DFT results

Compound	Space group	System	Functional	Result
half-Heusler TmNiSb	-	-	HSE	N(E) within ~0.4 eV of E$_{F}$ 1.395 states/eV per atom; spin polarisation in the vicinity of the Fermi level -95.73 %; maximum local spin moment 1.799 μB
Nb2V3Fe	P63/mmc	neutral Fe-on-Nb antisite, 36-atom cell	r²SCAN	N(E) within ~0.4 eV of E$_{F}$ 0.819 states/eV per atom; spin polarisation in the vicinity of the Fermi level 23.06 %; total magnetization of the cell 8.367 μB; maximum local spin moment 3.256 μB
ordered PtSe$_{1.5}$Te$_{0.5}$	P1	-	r²SCAN	N(E) within ~0.4 eV of E$_{F}$ 0.271 states/eV per atom
NbRh	Pmma	Co on the Rh site (Co$_\text{Rh}$) (site 2 of 2), 1 in 12	GGA-PBEsol	N(E) within ~0.4 eV of E$_{F}$ 0.903 states/eV per atom
Ti$_{2}$In$_{2}$N	R-3m	-	DFT-LDA	N(E) within ~0.4 eV of E$_{F}$ 0.549 states/eV per atom
In$_{3}$Te$_{4}$	R-3m	Sb on the In site (Sb$_\text{In}$) (site 1 of 2), 1 in 12	HISS	N(E) within ~0.4 eV of E$_{F}$ 0.235 states/eV per atom
Pd$_{2}$Au$_{5}$Ag	Pbam	Cd on the Ag site (Cd$_\text{Ag}$), 1 in 4	r2SCAN+SOC	N(E) within ~0.4 eV of E$_{F}$ 0.315 states/eV per atom
Sc5N4	R-3m	P substituting for N (site 1 of 2), 25% P	HSE12s	N(E) within ~0.4 eV of E$_{F}$ 0.275 states/eV per atom
MgY$_{3}$Co$_{8}$	R3m	neutral Y vacancy (V$_\text{Y}$) (next to 12 Co and 4 Y), 36-atom cell	DFT-LDA	N(E) within ~0.4 eV of E$_{F}$ 1.370 states/eV per atom; spin polarisation in the vicinity of the Fermi level -44.76 %; total magnetization of the cell 21.66 μB; maximum local spin moment 1.151 μB
Pd$_{4}$NiAlP	P4/mmm	Zn on the Pd site (Zn$_\text{Pd}$), 1 in 16	GGA-PBEsol	N(E) within ~0.4 eV of E$_{F}$ 0.330 states/eV per atom
filled skutterudite NdRu4Sb12	-	Pd_Ru defect, 12.5% Pd	HSE	N(E) within ~0.4 eV of E$_{F}$ 0.153 states/eV per atom; spin polarisation in the vicinity of the Fermi level 67.36 %; total magnetization of the cell 6.001 μB; maximum local spin moment 3.149 μB
LiCu3MnSe4	P-43m	neutral Cu-on-Mn antisite, 36-atom cell	r²SCAN	N(E) within ~0.4 eV of E$_{F}$ 0.549 states/eV per atom; spin polarisation in the vicinity of the Fermi level 36.05 %; total magnetization of the cell 7.887 μB; maximum local spin moment 3.512 μB